Simulation summary

hexagonal Hf1 N2 Zr1 (P6̄m2) by DFT (PBE) (remark: doubtful) -> mean Fermi velocity 4.630 10⁵ m/s
NbMo (Pm-3m) by r2SCAN meta-GGA (remark: doubtful) -> mean Fermi velocity 8.579 10⁵ m/s
Ti2Cd (I4/mmm) by r2SCAN meta-GGA (remark: doubtful) -> mean Fermi velocity 2.573 10⁵ m/s
orthorhombic Ag1 Cu1 Sn2 (Pmm2) by DFT (PBEsol) (remark: doubtful) -> mean Fermi velocity 9.265 10⁵ m/s
α-Ta₂C, biaxially strained by -1.2% in the (0001) plane by RPBE (remark: doubtful) -> mean Fermi velocity 4.238 10⁵ m/s
hcp Pb by DFT (PBEsol) (remark: doubtful) -> mean Fermi velocity 10.46 10⁵ m/s, energy relative to the fcc structure 16.77 meV/atom
hexagonal Al2 Hf1 (P6/mmm) by DFT-LDA -> mean Fermi velocity 5.812 10⁵ m/s
CsCl-type LiAg by LAK (remark: doubtful) -> mean Fermi velocity 9.632 10⁵ m/s
tetragonal Cu1 Sn3 (P4/mmm) by r2SCAN meta-GGA (remark: doubtful) -> mean Fermi velocity 11.22 10⁵ m/s
L12 ScPt3 (Pm-3m) by DFT (PBEsol) (remark: doubtful) -> mean Fermi velocity 3.988 10⁵ m/s
hexagonal Ge1 Ta1 (P6₃/mmc) by DFT-LDA (remark: doubtful) -> mean Fermi velocity 3.804 10⁵ m/s
hexagonal Cu1 Pt1 (P6̄m2) by DFT (PBEsol) -> mean Fermi velocity 7.246 10⁵ m/s, Drude plasma energy (mean over directions) 6.929 eV, Drude plasma energy (in the basal plane) 7.643 eV, Drude plasma energy (along c) 5.214 eV, resistivity times mean free path, ρλ (mean over directions) 8.028 10⁻¹⁶ Ω m², resistivity times mean free path, ρλ (in the basal plane) 6.835 10⁻¹⁶ Ω m²
cubic Al1 Cu1 Hf2 (Fm3̄m) by r2SCAN+SOC -> mean Fermi velocity 2.948 10⁵ m/s
cubic Se1 Zn1 (Fm3̄m) by DFT (PBEsol) -> mean Fermi velocity 5.138 10⁵ m/s, shear modulus (Hill average) 38.48 GPa, Young's modulus (Hill average) 100.0 GPa, energy relative to the zinc blende structure 258.0 meV/atom, Poisson's ratio (Hill average) 0.299, longitudinal speed of sound in a polycrystal 4.535 km/s; vs lab value: Se1 Zn1 (F-43m): shear modulus 29 GPa (polycrystal, 298 K), Young's modulus 70.97 GPa, Poisson's ratio 0.28 (polycrystal, CVD), longitudinal speed of sound 4.27 km/s (298 K)
cubic ReO3 (Pm-3m), -1% biaxial strain in the (111) plane by AM05 -> mean Fermi velocity 8.936 10⁵ m/s, energy relative to the unstrained cell 2.661 meV/atom, mean in-plane stress, positive in tension -3.145 GPa
orthorhombic Ba1 Ge1 (Cmcm) by r2SCAN meta-GGA (remark: doubtful) -> mean Fermi velocity 3.478 10⁵ m/s